Computed values

With G0W0 from r2SCAN + r2SCAN relaxation energies, we obtain for C at the O position in monoclinic HfO$_2$ (#14) (Wyckoff position 4e, coordinated by 3 Hf and 1 O at an average distance of 2.19 Å) (remark: the host's gap may be too narrow; not converged with the cell's size; not checked against measurements) an ε(-2/-1) − E$_v$ of 3.71 eV. Calculations on the gas-phase reaction SiCl(CH3)3 + cyclo[CH2SiH2CH2SiH2] → Si(CH3)3(CH2SiH2CH2SiH2Cl) (second reactant: a molecular model of a carbosilane ring of two Si; surface modeled: a low-k organosilicate) with ωB97X-D3(BJ) yield a Si–Cl interatomic distance for the bond that reacts in the first reactant of 2.08 Å, a Mayer bond order of the reacting Si-Cl bond in the first reactant of 1.09, an atomic charge of Si in the first reactant from Hirshfeld population analysis of 0.39 e, a reacting Si-C bond distance in reactant 2 of 1.89 Å, a MBO(Si–C) for the reacting bond in the second reactant of 1.03 and a Hirshfeld atomic charge of Si at the reaction center in reactant 2 of 0.34 e. With r2SCAN on r2SCAN+rVV10 geometries, we obtain for a surface O atom (bonded to 2 Ti, and to Mo of the adsorbate; 0.2 Å above the adsorbate-free surface's top heavy atom) beside the adsorbed product of the step MoO2Cl2 → MoO2Cl* + Cl* on bare anatase TiO2(101) (coverage 0.86 per nm²) (remark: the product may have lower forms) a ground-state QTAIM charge of O of -1.09 e and a q$_{Bader}$(O) with the core hole (hole charge included) of -0.71 e. With HISS + transition-state theory with a kT/h prefactor, we obtain for a regular Si-N bond near the interface of Si2N2O on Si(001) (2.2 Å into the amorphous Si2N2O from interface 1, total charge 0, reaction: Si-N + HF → Si-F + H-N) (remark: one path at one site in one model; the bonds that change differ from those named; may include a change elsewhere in the stack; more than one step, with one saddle converged; not checked against measurements) a log10(k$_{forward}$ [s⁻¹]), ZPE included, at 125 °C of 5.8, a log10(k$_{forward}$ [s⁻¹]), ZPE included, at 400 °C of 8.9, a log10 of the reverse-reaction rate per second with zero-point vibrational energy correction, 125 °C of -19.7 and a log10 of the reverse-reaction rate per second with zero-point vibrational energy correction, 400 °C of -6.1. Calculations on substitutional Rh solute on the Ru site at the core of a basal-slip ⟨a⟩ edge dislocation in Ru (#194) (dislocation with 1/3⟨11-20⟩ Burgers vector on the (0001) slip plane, line parallel to ⟨1-100⟩, supercell length 9.3 Å per defect along the line) with DFT (PBEsol) yield a nearest-neighbor distance of Rh in the bulk of 2.64 Å and a Löwdin charge of Rh in the bulk of 0.20 e. Calculations on CH$_2$NH* → CH$_2$* + NH* on the Si-terminated (10$\bar{1}$1) surface of hexagonal MoSi$_2$ with optB88-vdW//rev-vdW-DF2 (remark: not checked against measurements) yield a surface reaction energy ΔE, each adsorbate in its own cell of -0.58 eV. Calculations on an O atom (in C6H15O3Si; bonded to C and Si, and to Ru of the surface) of reacted Si(OEt)4 (split into C6H15O3Si (on Al and Ru) and C2H5O (on Al and Ru)) on bare RuAl (110) substrate (surface coverage 1.00 nm⁻²) with r2SCAN ΔSCF on r2SCAN+rVV10 geometries (remark: its lab check passed, but had no case like this; other products may be lower) yield a binding energy of the O 1s photoemission line (zero at the Fermi level, calibrated using one measured line) of 532.20 eV. With HISS, we obtain for an interstitial Ir atom in quartz (O$_2$Si) (#154) (net magnetization 1 μB (q = +2), 2 μB (q = +1), metastable geometry for q = +1) (remark: this method missed its lab check) an ε(+1/+2) − E$_v$ of 3.34 eV and an E$_c$ − ε(+1/+2) of 5.63 eV. Calculations on an O atom (of a hydroxyl; neighbours Zn at 1.90 Å (which has 4 O), In at 2.12 Å (5 O); H at 0.992 Å; 0.99 Å from the defect) at interstitial H (charge -1; as a hydroxyl; nearest metals Zn at 2.5 Å, In at 2.7 Å, In at 2.7 Å, Ga at 2.9 Å and Ga at 3.6 Å) in reduced-density amorphous InGaZnO$_4$ (ρ = 4.75 g cm⁻³) with LAK on r2SCAN geometries (remark: such values missed their lab check; a learned potential made the glass; it may ionize in a larger cell; metals trap two of the electrons, and in HSE06 such forms are almost never as stable as charge +1) yield a ¹⁷O C_Q of 6.06 MHz and an asymmetry η$_Q$ of the quadrupole coupling tensor of 0.80. Calculations on gaseous NiCp(allyl) (name: (allyl)(cyclopentadienyl)nickel) with ωB97M-V without VV10//ωB97X-D3(BJ) (remark: not checked against measurements) yield a static isotropic electronic polarizability α$_{iso}$ of 17.1 Å³. With LAK + Boltzmann transport with a constant mean free path, we obtain for B$_2$LuRu (#62) (relaxed using the r2SCAN functional, b the shortest axis and c the longest) (remark: not checked against measurements) a Δρ$_⊥$/ρ$_0$ (orbital, averaged over three axes, Bλ = 100 T·nm) of 2.2 %, a Δρ$_⊥$/ρ$_0$ (orbital, averaged over three axes, Bλ = 1000 T·nm) of 61 %, an ordinary (orbital) longitudinal magnetoresistance averaged over three axes at a field–mean-free-path product of 100 T nm of 1.1 % and an ordinary (orbital) longitudinal magnetoresistance averaged over three axes at a field–mean-free-path product of 1000 T nm of 18 %. Calculations on the gas-phase dissociation Me-amd → CH3NC(CH3)NCH2 + H (parent molecule: the neutral radical of the N,N'-dimethylacetamidinato ligand) with r2SCAN-D4//ωB97X-D3(BJ) (remark: not checked against measurements) yield a BDE(0 K) of 1.96 eV. With HSE06 on r2SCAN geometries, we obtain for an O atom (bonded to 1 In and 3 Zn; 2.98 Å from the defect) at an O vacancy (charge +2; the missing O was bonded to 4 Zn; nearest metals Zn at 1.9 Å, Zn at 2.0 Å, Zn at 2.1 Å, Zn at 2.5 Å and Zn at 2.9 Å) in a-In-Zn-O (cation ratio In:Zn = 1:5) (remark: such values missed their lab check; a learned potential made the glass) a ¹⁷O C_Q of -2.07 MHz. Calculations on C on Al's site next to a vacancy of O in α-Al2O3 (R-3c) (charge 0, spin 1/2, about C1 symmetry, nucleus: C with 2 O at 1.47 Å and 1 Al at 2.23 Å, part of the defect and with the most spin) with PBEsol on HSE06 geometries (remark: this charge is never the stable one) yield an A$_{iso}$(¹³C) of 193 MHz, a dipolar part of the ¹³C hyperfine interaction, (A∥ − A$_{iso}$)/2 of 77.5 MHz and an atomic spin population (Voronoi partitioning) of 0.711 electrons. Calculations on polar orthorhombic Hf$_{0.5}$Zr$_{0.5}$O$_2$ (space group 29) with cation-site Sb at 12.5% and compensating O vacancies on 3.12% of the O sublattice (0 GPa, Hf$_{14}$Zr$_{14}$Sb$_4$O$_{62}$ quasirandom supercell, single configuration) with DFT-LDA (remark: not checked against measurements; uncertain, as one strain is very soft) yield a Hill average of the bulk modulus, K$_H$ of 192 GPa and a Hill average of the shear modulus, μ$_H$ of 90 GPa. Calculations on transfer of CO from adsorbed Ni(CO) to the Ni/Si-terminated NiSi(111) surface, leaving Ni* with harmonic transition-state theory on RPBE//rev-vdW-DF2 yield a log10 k$_f$(200 °C) in s⁻¹ of -2.1, a log10 k$_f$(300 °C) in s⁻¹ of 0.5, a log10 k$_f$(400 °C) in s⁻¹ of 2.3 and a log10 of the reverse reaction rate per site in s⁻¹ at unit coverages and 300 °C of 8.2. With DD-r2SCAN, we obtain for a vacancy of Si in HfSiO4 (I41/amd) (net spin 1 μB at charge -3 and 0 μB at charge -4, in a metastable form at charge -4) (remark: one charge is never the lowest (negative U); such values missed their lab check) a vertical transition energy for radiative electron capture, initial charge state -3 of 2.87 eV, a vertical photoionization energy for electron emission from charge state -4 of 6.37 eV, a vertical luminescence energy for valence-band hole capture, initial defect charge -4 of 2.21 eV and a vertical optical transition energy for hole ionization at q = -3 of 5.72 eV. With PBE0-D3(BJ) on r2SCAN+rVV10 geometries, we obtain for the reaction Si-O + H2 → Si-H + H-O of one molecule with one Si-O bond in amorphous SiOCN with 11% H (modelled as Si40O40N18C10H14) (at one 1.68 Å bond picked for a low transition state, with the attacked Si bonded to 2 O, 1 N and 1 C, and the leaving O to 2 Si at an angle of 153° to the bond) (remark: barely checked against measurements; the glass is a bond-switching model; probably about 0.2 eV too low, to judge by coupled cluster on molecules) an energy of the transition state with respect to the separated reactants (free molecule and glass) of 1.63 eV and an energy barrier relative to the most stable pre-reaction complex at the bond of 1.79 eV. Calculations on the aqueous oxidation of the Ge-Si bond of GeH2-Si on an edge of a ten-atom cage cut from silicon and capped with H, as on a (100) face, with Si elsewhere (a cluster model of SiGe) by HO2⁻ (multistep oxidation in 1 M etchant with 3 extra explicit solvent waters) with ωB97M-V/SMD//B3LYP-D4 (remark: this method missed its lab check; ωB97M-V's barriers for Ge and SiGe are far above those from measured etch rates) yield an effective activation Gibbs energy at 25 °C (maximum rise above the lowest preceding minimum, reactants included) of 56.4 kJ/mol, a log10 of the Eyring rate constant per bond (s⁻¹) at 25 °C and 1 M etchant of 2.9 and an Eyring log(k$_2$/M⁻¹ s⁻¹) per bond at 25 °C and infinite dilution of 2.9. With RPBE, we obtain for Co on Si's site in ZrSi2 (Cmcm) (the 4c Si site whose nearest neighbor is Si at 2.60 Å) (remark: it's magnetic in only some functionals) a Co defect site moment along the supercell's total magnetic moment of 0.74 μ_B. Calculations on Re on C's site in C (Fd-3m) (in its lowest form at each charge) with DD-r2SCAN yield an Ω$_{rel}$ for q = -1 with E$_F$ at the valence-band maximum of 14.7 Å³, a V$_{rel}$ (q = -1, E$_F$ = CBM) of 13.8 Å³, a dΔE_f/dε for (001) in-plane biaxial strain (positive in tension), q = -1, ε$_F$ = 0 at the VBM of -769 meV/% and a strain coefficient of the formation energy for uniaxial stress along [110], tension positive, charge state q = -1, E$_F$ = VBM of -380 meV/%. Calculations on N_i at the interstitial-type Frank partial in Si (#227) (Burgers vector 1/3⟨111⟩, line along ⟨110⟩, fault plane (111), core structure: 5/7 ring, with every atom fourfold, one defect per 15.4 Å of line) with HSE06 on r2SCAN geometries (remark: the same calculation in r2SCAN missed its lab check) yield a defect–dislocation binding energy at E$_F$ = E$_V$ + 0.19 eV, positive for attraction of 2.32 eV and a defect–dislocation binding energy at E$_F$ = E$_V$ + 0.8 eV, positive for attraction of 2.36 eV. Calculations on a parallel bilayer of MoSe2 in AbA BcB stacking (under a vertical pressure of 8 GPa, sites lettered from the bottom, anions in capitals) with rev-vdW-DF2 with spin-orbit coupling (remark: not checked against measurements) yield a VBM at Γ relative to the vacuum level above of -4.891 eV, a layer-projected weight of the valence band maximum (VBM) on layer 1 from the bottom of 46 %, a layer-projected weight of the valence band maximum (VBM) on layer 2 from the bottom of 54 %, a conduction band minimum at 0.56 of the way along Γ–K relative to the top vacuum level of -4.242 eV, a fraction of the CBM state localized on layer 1 from the bottom of 66 % and a fraction of the CBM state localized on layer 2 from the bottom of 34 %. Calculations on gaseous RuH2(PF3)2 (name: dihydridobis(trifluorophosphine)ruthenium) with ωB97M-V//ωB97X-D3(BJ) yield a ruthenium 4d content of the orbital vacated by vertical electron removal of 99 % and a r$_{rms}$ of the orbital vacated on vertical ionisation of 1.1 Å. Calculations on the recoil ejection of Mo from the surface of pristine Mo(110) after an uptake of 3.6 H atoms nm⁻² (kick along the outward normal to the Mo atom, which has 10 Mo-Mo and 1 Mo-H bonds to the surface and lies 1.07 Å below the highest atom, 0.84 nm² cell at 0 K) with r2SCAN meta-GGA yield a mean length of its Mo-Mo bonds to the surface (before the kick) of 2.86 Å, a bond length d_Mo–H to the substrate before the impulse of 2.02 Å, a net Bader charge of the kicked molybdenum atom prior to recoil of 0.08 e, an average Bader charge on the bonded H neighbours prior to recoil of -0.45 e and an average Bader charge on the bonded Mo neighbours prior to recoil of 0.05 e. Calculations on HgTaS2 (R-3m) (r2SCAN structure) with HSE06 hybrid DFT (remark: without dispersion, so weakly bound layers or chains may lie too far apart; the lattice has imaginary phonons at 295 K in one or more functionals) yield a specific Sharvin conductance, (0001) plane of 0.129 ×10¹⁵ S/m², a specific Sharvin conductance, (10$\bar{1}$0) plane of 0.459 ×10¹⁵ S/m², a specific Sharvin conductance, (11$\bar{2}$0) plane of 0.453 ×10¹⁵ S/m² and a specific Sharvin conductance, (10$\bar{1}$1) plane of 0.456 ×10¹⁵ S/m². Calculations on hydrogen trapped by the aluminum vacancy in Al$_3$Ti (#139) (energetically preferred site on the Al sublattice) with PBEsol on rescaled r2SCAN geometries (remark: not checked against measurements) yield a log10 of the vacancy concentration per host atom required to trap 50% of the H at 100 °C of -8.5, a log10 of the vacancy concentration per host atom required to trap 50% of the H at 400 °C of -5.3 and a log10 of the vacancy concentration per host atom required to trap 50% of the H at 800 °C of -3.7. With a collision-limit estimate on ωB97M(2)//PBE0-D3(BJ) with Lindemann falloff, we obtain for the gas-phase reaction CH3C(CH3)O → CH3CO + CH3 (remark: not checked against measurements) an upper-limit log10 k (k in s⁻¹) at 300 °C with 100 Pa of N$_2$ as bath gas of -13.5. Calculations on the decomposition of adsorbed CNH to adsorbed CN and adsorbed H on the nitrogen-terminated (10$\bar{1}$1) face of ε-TaN with RPBE//rev-vdW-DF2 (remark: not checked against measurements) yield a surface reaction energy ΔE, each adsorbate in its own cell of -0.73 eV. Calculations on an interstitial W atom in tetragonal GeO$_2$ (at the chemical-potential limit giving the lowest formation energy, Δμ(W) = -1.15 eV (elemental reference)) with r2SCAN with HSE06 band edges (remark: a lower state may be missing; an unsure finite-size correction; not checked against measurements) yield a formation energy at the VBM for charge state +3 of -0.71 eV. With CCSD(T)//ωB97X-D3(BJ), we obtain for gas-phase dissociative electron capture by Ni(allyl) producing allyl⁻ and a free Ni atom (remark: not checked against measurements) a 0 K thermochemical threshold energy of 1.84 eV. With RPBE on r2SCAN geometries, we obtain for W migration by the interstitial mechanism in V2N (P-31m) (remark: not checked against measurements; a lower path may be missing) an activation energy for migration within the (001) plane of 1.81 eV, a highest saddle-point energy along the W diffusion path relative to bulk W of 8.08 eV and a migration barrier for purely interstitial diffusion, without occupying a host lattice site of 2.21 eV.